We ran ωB97M-V//r2SCAN+rVV10 on the reaction In* + PEt3(g) → In(PEt3)* at a top In atom (originally bonded to 6 F) on InF3 (01-12) (1.17 nm² slab cell) (remark: not checked against measurements) and found that its reaction energy for uptake of the ligand is -1.59 eV.
When Mn on Ga's site in zinc-blende GaAs [F-43m] (charge -1, spin 5/2, about Td symmetry) is calculated with r2SCAN on HSE06 geometries, the N↑ − N↓ summed over all As atoms is 0.21 electrons, the N↑ − N↓ summed over all Ga atoms is 0.21 electrons and the N↑ − N↓ summed over all Mn atoms is 4.58 electrons.
We ran HSE06 on r2SCAN geometries on W on Si's site at the Si core of the 90° Shockley partial in SiC [F-43m] (Burgers vector 1/6⟨112⟩, line along ⟨110⟩, glide plane (111), core structure: glide set, with the double-period reconstruction, one defect per 12.3 Å of line) (remark: the same calculation in r2SCAN missed its lab check in Si) and found that its defect–dislocation interaction energy, attraction counted as positive, Fermi energy 0.64 eV above the valence band edge is 0.65 eV and its defect–dislocation interaction energy, attraction counted as positive, Fermi energy 2.23 eV above the valence band edge is 1.25 eV.
When the band of the up-and-down vibration of H bonded to three Rh (one mode per cell) at the reacting site before the step F* + H* → HF (earlier: HF dissociates at a bond to H) on adsorbate-free Rh(111) (1.0 nm² per periodic cell) is calculated with r2SCAN+rVV10 (remark: not checked against measurements), the out-of-plane IR intensity per cell is 0.4 km/mol.
We ran r2SCAN on a Zn atom (bonded to 4 O; 2.38 Å from the defect) at interstitial H (charge -1; as a hydroxyl; nearest metals Zn at 2.4 Å, Zn at 2.5 Å, In at 2.9 Å, Zn at 3.0 Å and In at 3.1 Å) in amorphous In-Zn-O with In:Zn = 1:2 (remark: such values missed their lab check; a learned potential made the glass; it may ionize in a larger cell; metals trap two of the electrons, and in HSE06 such forms are almost never as stable as charge +1; includes a lasting rearrangement of the glass; the sign means little, as η is near 1) and found that its C_Q(⁶⁷Zn) is 18.8 MHz and its quadrupole asymmetry parameter η is 0.93.
When an In atom (bonded to 5 O; to 4 O without the defect; 2.94 Å from the defect) at interstitial H (charge -1; as a hydroxyl; nearest metals In at 2.7 Å, In at 2.7 Å, In at 2.9 Å, In at 3.3 Å and In at 3.3 Å) in amorphous In-Zn-O with In:Zn = 5:1 is calculated with r2SCAN (remark: not checked against measurements; a learned potential made the glass; metals trap two of the electrons, and in HSE06 such forms are almost never as stable as charge +1; includes a lasting rearrangement of the glass; without the cell's charged background, about 0.2 eV higher per unit of positive charge; with the core hole its sign may differ), the initial-state chemical shift of the In 1s binding energy from its mean in the defect-free film is -0.26 eV and the initial-state chemical shift of the In 1s XPS binding energy from the same atom's defect-free value is -0.59 eV.
We ran r2SCAN on a Zn atom (bonded to 4 O; 3.45 Å from the defect) at an O vacancy holding one H (charge +1; as H on metal; the missing O was bonded to 1 Ga and 3 Zn; nearest metals Ga at 1.8 Å, Zn at 2.3 Å, Zn at 2.4 Å, Zn at 2.5 Å and Zn at 3.6 Å) in amorphous Ga-Zn-O with Ga:Zn = 1:2 (remark: not checked against measurements; a learned potential made the glass; without the cell's charged background, about 0.2 eV higher per unit of positive charge; with the core hole its sign may differ) and found that its initial-state chemical shift of the Zn 1s binding energy from its mean in the defect-free film is 0.27 eV and its initial-state chemical shift of the Zn 1s XPS binding energy from the same atom's defect-free value is -0.03 eV.
We ran HSE06 ΔSCF on r2SCAN+rVV10 geometries on a Si atom (in Cl5Si2; bonded to 3 Cl and Si) of the adsorbed product of the step N-H* + Si2Cl6 → N-Si(SiCl3)Cl2* + HCl (SiCl3 = trichlorosilyl) on (101) surface of α-cristobalite SiO2 with NH2 at a coverage of 4.9 nm⁻² (adsorbate coverage of 0.61 per nm²) (remark: its lab check passed, but had no case like this; one of several forms of this termination; the surface is metastable, as it has a lower form; the product may have lower forms) and found that its BE(Si 2p3/2) relative to E_vac of the surface prior to adsorption (single-line experimental calibration) is 107.65 eV and its ΔBE(Si 2p3/2) vs. the substrate peak is 0.62 eV.
When Ni5 adsorbed on clean wurtzite ZnO(10-10) (most stable configuration found, no reaction with the surface) is calculated with r2SCAN+rVV10 (remark: this method missed its lab check; the intact adatom is only metastable; the program warned about an electronic state), the energy to remove one atom from the cluster as an isolated adatom is 1.43 eV.
We ran HSE06 on a Li dopant on a Zn site paired with a F interstitial in InGaZnO4 [P2/m] (Ga and Zn ordered in rows, charge +1, spin 3/2, about C1 symmetry, nucleus: In with 6 O at 2.15 to 2.25 Å, 5.08 Å from the atom with the most spin) and found that its quadrupolar coupling constant CQ of ¹¹⁵In is 198 MHz, its η is 0.62 and its atomic spin population (Voronoi partitioning) is -0.001 electrons.
We ran r2SCAN on a S dopant on an O site paired with a H interstitial in monoclinic HfO2 (on O bonded to 3 Hf at 2.08 Å on average, magnetization 1 μB per cell at charge +2 and 0 μB per cell at charge +1) (remark: it has rearranged away from the named sites; one charge is never the lowest (negative U); the host also self-traps holes; such energies were too low in their lab check) and found that its vertical optical transition energy for hole ionization at q = +2 is 1.94 eV.
We ran r2SCAN on an In atom (bonded to 6 O; 2.61 Å from the defect) at interstitial H (charge -1; as a hydroxyl; nearest metals Ga at 2.5 Å, In at 2.6 Å, In at 2.7 Å, In at 3.0 Å and In at 3.2 Å) in amorphous 2:3:1 indium-gallium-zinc oxide (remark: not checked against measurements; a learned potential made the glass; it may ionize in a larger cell; metals trap two of the electrons, and in HSE06 such forms are almost never as stable as charge +1; without the cell's charged background, about 0.2 eV higher per unit of positive charge; with the core hole its sign may differ) and found that its initial-state chemical shift of the In 1s binding energy from its mean in the defect-free film is 0.29 eV and its initial-state chemical shift of the In 1s XPS binding energy from the same atom's defect-free value is 0.59 eV.
We ran DD-PBE0 on HSE06 geometries on a Ga dopant on an Al site paired with a Ti dopant on an Al site in AlN (charge 0, spin 1/2, about C1 symmetry, nucleus: Al with 4 N at 1.87 to 1.89 Å, 3.19 Å from the atom with the most spin) and found that its e²qQ/h of ²⁷Al is 1.89 MHz and its atomic spin population (Voronoi partitioning) is 0.004 electrons.
When an H atom (neighbours Ga at 1.59 Å (which has 3 O), Ga at 1.78 Å (4 O); nearest O at 2.31 and 2.48 Å) at an O vacancy holding two H (charge 0; as two H on metals; the missing O was bonded to 3 Ga; nearest metals Ga at 1.7 Å, Ga at 1.9 Å, Ga at 2.0 Å, Ga at 3.2 Å and Zn at 3.2 Å) in amorphous Ga-Zn-O with Ga:Zn = 5:1 is calculated with HSE06 on r2SCAN geometries (remark: such values missed their lab check, which had only other elements; a learned potential made the glass; includes a lasting rearrangement of the glass), the NQCC C_Q for ²H is 0.105 MHz and the quadrupole asymmetry parameter η is 0.12.
We ran r2SCAN on an O atom (bonded to 2 In and 2 Zn; 2.38 Å from the defect) at an O vacancy holding two H (charge 0; as two H on metals; the missing O was bonded to 4 In; nearest metals In at 2.2 Å, In at 2.3 Å, In at 2.4 Å, In at 2.8 Å and Zn at 3.0 Å) in amorphous 2:1:3 indium-gallium-zinc oxide (remark: not checked against measurements; a learned potential made the glass; with the core hole its sign may differ) and found that its initial-state chemical shift of the O 1s binding energy from its mean in the defect-free film is 0.11 eV and its initial-state chemical shift of the O 1s XPS binding energy from the same atom's defect-free value is 0.17 eV.
We ran RPBE//rev-vdW-DF2 on the CCC–H bond-breaking step CHCC* → CCC* + H* on Al-terminated D023-ZrAl3(110) (remark: not checked against measurements) and found that its reaction energy relative to isolated adsorbed species, without coadsorbate interactions is -0.13 eV.
We ran r2SCAN on a Ga atom (bonded to 4 O; 3.30 Å from the defect) at an O vacancy (charge +2; the missing O was bonded to 2 Ga and 1 Zn; nearest metals Ga at 1.9 Å, Zn at 2.0 Å, Ga at 2.7 Å, Ga at 3.3 Å and Zn at 3.4 Å) in amorphous Ga-Zn-O with Ga:Zn = 1:1 (remark: not checked against measurements; a learned potential made the glass; without the cell's charged background, about 0.2 eV higher per unit of positive charge; with the core hole its sign may differ) and found that its initial-state chemical shift of the Ga 1s binding energy from its mean in the defect-free film is -0.02 eV and its initial-state chemical shift of the Ga 1s XPS binding energy from the same atom's defect-free value is 0.19 eV.
We ran PBEsol on r2SCAN geometries on a single interstitial V atom in a-TiN (atom relaxed after insertion at the largest voids, unweighted mean over sites) (remark: the same calculation in r2SCAN missed its lab check; a learned potential made the glass; the electronic state varies in some hops; an estimate, as the glass settled further at some sites; single hops understate the barrier to diffusion) and found that its solution energy at the easiest hop's saddle against bulk V is 1.31 eV.
We ran PBEsol on an α-In2Se3-type monolayer of Al2SSe2 (Se-Al-S-Al-Se from the bottom) (uniform polarization reversal at fixed lattice) (remark: not checked against measurements) and found that its polarisation reversal barrier is 130.19 meV per 5-atom cell.
We ran r2SCAN + transition-state theory on interstitial H in amorphous In-Hf oxide (In:Hf = 5:1) (remark: a learned potential made the glass; the activation energy is too high, to judge by measurements on In-Ga-Zn oxides) and found that its σ(Ea) of the defect diffusivity across samples, q = +1, T = 100–400 °C is 0.22 eV.
We ran RPBE//rev-vdW-DF2 on surface dissociation of AlH(dmap)* into AlH* and dmap* on Al-terminated Ni2Al3(10-11) (dmap: 1-dimethylamino-2-propoxide) (remark: this method puts whole depositions too far uphill) and found that its reaction energy relative to isolated adsorbed species, without coadsorbate interactions is -0.08 eV.
We ran r2SCAN+rVV10 on rescaled r2SCAN geometries on interstitial S in RhAl [Pm-3m] (under 1 bar of S2, if no compound forms) (remark: not checked against measurements; the small cell strains the interstitial, raising its energy) and found that its log10 of the equilibrium concentration of dissolved S in atoms per host atom at 100 °C is -73.3, its log10 of the equilibrium concentration of dissolved S in atoms per host atom at 400 °C is -42.6 and its log10 of the equilibrium concentration of dissolved S in atoms per host atom at 800 °C is -28.3.
We ran RPBE on rescaled r2SCAN geometries on a self-supporting film (orientation (100), thickness 0.73 nm) of PtAl [P213] (6 atomic planes, top and bottom Al/Pt-terminated and truncated 0.92 Å above the next Al/Pt plane, ordered H adatoms on the top face at a coverage of 4.2 nm⁻², 300 K, in-plane transport along the less conducting <100> axis) (remark: not checked against measurements) and found that its width-normalised ballistic conductance for a chemical potential shift of -0.2 eV is 3.26 G₀/nm, its width-normalised ballistic conductance for a chemical potential shift of -0.1 eV is 2.94 G₀/nm, its width-normalised ballistic conductance for a chemical potential shift of +0.1 eV is 4.33 G₀/nm and its width-normalised ballistic conductance for a chemical potential shift of +0.2 eV is 4.79 G₀/nm.
We ran RPBE//r2SCAN+rVV10 on the etch step *OH + *OH → *O + H2O(g) (H2O forming from OH and a neighbouring OH; once the site has reacted with 2 HF) on clean bixbyite In2O3(111) surface (A_cell = 1.78 nm²) (remark: not checked against measurements; the initial surface may have a lower form; the product is barely a minimum) and found that its reverse activation energy relative to the adsorbed products is 0.06 eV.
When polar orthorhombic (Pca21) HfO2 with Y on 6.25% of the cation sites and compensating vacancies on 1.56% of the O sites (clamped to the polar phase's (111) plane at +2% biaxial strain, in its own lowest orientation, one quasi-random Hf30Y2O63 cell) is calculated with r2SCAN+rVV10, the volume per cation is 34.24 Å^3 and the half the trace of the in-plane stress tensor (tensile positive) is 6.6 GPa.
We ran r2SCAN on Nb at the Rh(111)/α-Al2O3(0001) coincidence interface with Al-terminated α-Al2O3 (one solute atom per 0.75 nm², with Al2O3 strained -2.2% and -2.2% to fit a 3:1 surface-cell match at 30° rotation) (remark: not checked against measurements; an idealized interface, with no sites tried inside the Al2O3; the cell's two interfaces act on each other across the thin layer; a lower structure may exist; the host has moments that may be an artifact) and found that its lowest segregation energy, referenced to a substitutional site in bulk Rh (negative values favour segregation) is -0.33 eV.
We ran r2SCAN-D4//ωB97X-D3(BJ) on the exchange reaction ZrF4(g) + BCl3(g) → ZrClF3(g) + BCl2F(g) (remark: not checked against measurements) and found that its heat of reaction ΔH at 298 K is -38.3 kJ/mol.
When the surface reaction RuH2(PF3)4_ads → RuH(PF3)4_ads + H_ads on Ru(0001) with 7.5 × 10¹⁴ cm⁻² of preadsorbed O (slab cell with a surface area of 1.59 nm²) is calculated with RPBE//rev-vdW-DF2, the saddle-point energy with respect to the gaseous reactant is 2.22 eV.
When the bound H–vacancy pair, with the vacancy on the Si site, in Ti3SiC2 [P63/mmc] (H coordinated by 3 Ti, vacancy formation energy included, H referenced to H2 gas and removed Si to elemental Si) is calculated with PBEsol on rescaled r2SCAN geometries (remark: not checked against measurements), the E_sol (no ZPE) is 1.58 eV and the heat of solution with the ZPE correction calculated in r2SCAN is 1.66 eV.
We ran optB88-vdW//rev-vdW-DF2 on hydrogen transfer from adsorbed SiHI to the Si-terminated HfSi(210) surface (b < c < a setting) to form adsorbed SiI (remark: not checked against measurements) and found that its reaction energy relative to isolated adsorbed species, without coadsorbate interactions is 0.24 eV.
When monoclinic (P21/c) ZrO2 with La on 9.38% of the cation sites and V on 9.38% of the cation sites (stress-free, one quasi-random Zr26La3V3O64 cell) is calculated with r2SCAN+rVV10 (remark: not checked against measurements), the average high-frequency dielectric constant ε∞ is 5.11.
When the reaction SiH4* → SiH3* + H* on Si-terminated TaSi2(10-12) precovered with 9.2 Cl per nm² (1.53 nm² cell) is calculated with harmonic transition-state theory on RPBE//rev-vdW-DF2 (remark: the surface itself rearranges; an adsorbed state may be short-lived; the layer has a lower arrangement that the search missed; the layer rearranges into a higher form than its reference, and a lower one may exist; may include a further rebuilding of the surface; the layer is metastable; the reactant is unbound in this method, so this means little), the decadic logarithm of the forward rate coefficient in s⁻¹ at 200 °C is -8.8, the decadic logarithm of the forward rate coefficient in s⁻¹ at 300 °C is -5.5 and the decadic logarithm of the forward rate coefficient in s⁻¹ at 400 °C is -3.2.